Simulation summary

| crystal | symmetry | case | theory | remark | EA [eV] |
|---|---|---|---|---|---|
| indium gallium selenide (InGaSe<sub>2</sub>) | P-3m1 | nanosheet, number of layers: 4 | r2SCAN+D3(BJ) | - | 4.27 |
| CdI2-type MgBr<sub>2</sub> | P-3m1 | nanosheet, number of layers: 3 | PBE+D3(BJ) | - | 2.69 |
| GeSi<sub>2</sub>N<sub>4</sub> | P2<sub>1</sub>/m | (010) surface, 4.4 Å thick film | PBE+D3(BJ) | - | 5.27 |
| wurtzite CuCl | P63mc | (10-10) surface, 6.6 Å film | LDA+U | - | 4.28 |
| Pb2SSe | R-3m | (11-20) surface, 4.2 Å film | PBEsol | - | 3.18 |
| cadmium chloride (CdCl<sub>2</sub>) | P-4m2 | nanosheet, 1L | HSE06@PBE | - | 3.94 |
| InGaPAs | Pmn2<sub>1</sub> | (100) surface, 8.3 Å thick film | LDA | - | 4.13 |
| Mo<sub>2</sub>S<sub>3</sub>Se | Cm | nanosheet, number of layers: 2 | vdW-DF | doubtful | 4.13 |
| tungsten molybdenum oxide (WMoO<sub>6</sub>) | Pmc2<sub>1</sub> | nanosheet, number of layers: 2 | PBE | doubtful | 8.27 |
| Ga<sub>2</sub>AlP<sub>2</sub>Sb | P3m1 | (11-20) surface, 8.0 Å thick film | PBE+D3 | - | 3.97 |
| BiSbSe3 | R3m | sheet, 1 layer | HSEsol | doubtful | 4.96 |
| Cd2MgSeTe2 | P3m1 | (11-20) surface, 9.1 Å film | PBE | - | 4.04 |